amorphous multicomponent oxide with In, Ga and Zn cations in a mole ratio of 2:1:1, O atom (bonded to 1 In and 2 Ga at 1.80 to 2.20 Å), defect-free, quenched sample 5 by LAK on r²SCAN geometries (remark: such values missed their lab check; a learned potential made the glass) → quadrupole coupling C_Q of ¹⁷O 4.72 MHz
amorphous indium zinc oxide with an atomic In:Zn ratio of 1:3, Zn atom (neighbours O at 1.93, 1.95, 2.03 and 2.05 Å; nearest metal Zn at 2.55 Å; 1.83 Å from the defect) at an O vacancy (charge +2; the missing O was bonded to 2 In and 2 Zn; nearest metals Zn at 1.8 Å, Zn at 2.4 Å, In at 2.6 Å, Zn at 2.6 Å and In at 2.7 Å) by LAK ΔSCF on r²SCAN geometries (remark: not checked against measurements; a learned potential made the glass; without the cell's charged background, about 0.2 eV higher per unit of positive charge) → core-level Zn 2p binding-energy shift (relative to its element's mean in the defect-free film) 0.37 eV
bare Ru(0001) slab, reaction SiMe2(tBu)(NMe2) → C8H20NSi* + H* (by C-H scission; SiMe2(tBu)(NMe2) = (tert-butyl)(dimethylamino)dimethylsilane), 1.01 nm² cell, gas at 10 Pa by transition-state theory on rev-vdW-DF2//r²SCAN+rVV10 (remark: this method missed its lab check on sticking probabilities; assumes that the H is carried off) → log10 of the net rate per site in s⁻¹, ignoring competing reactions (150 °C) 4.3, log10 of the net rate per site in s⁻¹, ignoring competing reactions (250 °C) 3.6, log10 of the net rate per site in s⁻¹, ignoring competing reactions (350 °C) 2.6, log10 of the net rate per site in s⁻¹, ignoring competing reactions (450 °C) 1.8
(0001) face of β-Si3N4 bearing 6.0 NH2 and 6.0 NH per 100 Å², reaction N-SiH2I* + NH2 → N-SiHI* + NH3 (hydrogen abstraction by a radical; following N-H* + SiH2I2 → N-SiH2I* + HI; the grafted Si is bonded to one NH of the surface), 1.50 nm² cell by r²SCAN+rVV10 (remark: charges from the smooth valence density) → Bader charge of the reacting Si atom at the transition state 2.54 e, Bader charge of the reacting H atom at the transition state -0.47 e, Bader charge of the reacting N atom at the transition state -0.91 e
AuCd-type MoIr by r²SCAN+SOC + Boltzmann transport (remark: the same calculation in r2SCAN missed its lab check; the phonons aren't converged) → phonon-limited resistivity at 373 K (along a) 18.5 μΩ cm, phonon-limited resistivity at 373 K (along b) 16.3 μΩ cm, phonon-limited resistivity at 373 K (along c) 17.2 μΩ cm, phonon-limited resistivity at 373 K (averaged over directions) 17.3 μΩ cm
amorphous InGaZnO4, Ga atom (bonded to 6 O at 1.92 to 2.09 Å), defect-free, quenched sample 4 by LAK on r²SCAN geometries (remark: such values missed their lab check; a learned potential made the glass) → quadrupole coupling C_Q of ⁷¹Ga 13.8 MHz
monoclinic hafnium oxide in No. 14, substitutional Ni impurity at the Hf site, in its lowest form at each charge by r²SCAN (remark: the spin is unsure; not checked against measurements) → transition level above valence band (0/-1) 0.31 eV, pressure coefficient of the transition level's height above the valence band (0/-1) 0 meV/GPa, pressure coefficient of the transition level's depth below the conduction band (0/-1) 5 meV/GPa
scandium trialuminide in No. 221, isolated 1.88 nm thick (110) slab, 13 atomic layers, both faces Al-terminated, 300 K, current along [1-10] by PBEsol on rescaled r²SCAN geometries (remark: not checked against measurements) → ballistic conductance per width (Fermi level shifted by -0.2 eV) 9.11 G₀/nm, ballistic conductance per width (Fermi level shifted by -0.1 eV) 9.78 G₀/nm, ballistic conductance per width (Fermi level shifted by +0.1 eV) 10.5 G₀/nm, ballistic conductance per width (Fermi level shifted by +0.2 eV) 11.0 G₀/nm
the reaction Co(CH3NC(CH2)NCH3)(Me-amd)* → Co(Me-amd)* + CH3NC(CH2)NCH3* on Si-terminated CoSi2(111), Me-amd: N,N'-dimethylacetamidinate by harmonic transition-state theory on RPBE//rev-vdW-DF2 (remark: the barrier may be too low, as DFT didn't follow the whole path) → log10 of the forward rate constant in s⁻¹ (200 °C) 5.2, log10 of the forward rate constant in s⁻¹ (300 °C) 6.9, log10 of the forward rate constant in s⁻¹ (400 °C) 8.0, log10 of the backward rate constant in s⁻¹ (300 °C, per site at unit coverages) -2.3
clean GaN(10-10), ordered monolayer of the thiol C18H38S (R-SH → RS* + H*, R = octadecyl, H* on a surface anion), 2.43 molecules per nm², 2 per cell by rev-vdW-DF2 → number of gauche bonds in the tails 0 per cell, mean number of bonds to the surface 1.5 per molecule, mean bond length from the molecule's S to the surface's Ga 2.43 Å
diamond cubic silicon in No. 227, B-vacancy complex, charge -1, C3v symmetry by r²SCAN (remark: the ground state's spin is unsure) → mean distance from B to 3 Si neighbours (for the defect's B, 64-site cell) 2.039 Å, net spin moment 2 μB
reaction of HF2⁻(aq) with the low-k SiOCH model cluster Si(OSiH3)2(OH)-CH3 that cleaves the Si–C bond, 3 further explicit waters, etchant at 1 mol/L, associative path by B3LYP-D4/C-PCM (remark: this method missed its lab check) → Gibbs energy rise at 25 °C (between the two points that set ωB97M-V's barrier) 186.2 kJ/mol
antipolar Hf0.5Zr0.5O2 (orthorhombic, Pbca, No. 61) with site occupancies of 6.25% Gd (cation) and 3.12% F (anion), stress-free, one quasi-random Hf15Zr15Gd2O62F2 cell by DFT-LDA (remark: not checked against measurements) → energy relative to the polar Pca21 phase -13.1 meV per formula unit
amorphous SiO2 with 4.1 OH per nm², dichlorobis(cyclopentadienyl)hafnium adsorbed on a full inhibitor layer of (dimethylamino)trimethylsilane (bound by SiMe3(NMe2) + H* → SiC3H9* + C2H7N; 2.8 per nm²), 1.45 nm² cell, gas at 10 Pa by transition-state theory on HSE06-D3(BJ)//r²SCAN+rVV10 (remark: not checked against measurements; one patch of a glass that a learned potential made; the slab has a lower form; with estimated vibrations) → log10 of the equilibrium fractional coverage by the intact molecule, ignoring reactions (250 °C) -7.6
a-HfAl2O5, reaction Al-O + NH3 → Al-NH2 + H-O of one molecule with one Al-O bond, at one 1.82 Å bond picked as typical, with the attacked Al bonded to 5 O, and the leaving O to 3 Al at angles of 98° and 132° to the bond by r²SCAN+rVV10 (remark: a learned potential made the glass; other bonds change too; the attacked bond doesn't fully break) → zero-point correction to the transition-state energy (relative to the free gas and the empty glass) 0.06 eV, zero-point correction to the reaction energy (from the free gas and the empty glass) 0.16 eV
the gas-phase reaction HfCl3(OEt) → HfCl3 + OEt by r²SCAN-D4//PBE0-D3(BJ) (remark: not checked against measurements) → bond dissociation enthalpy at 298 K 492.8 kJ/mol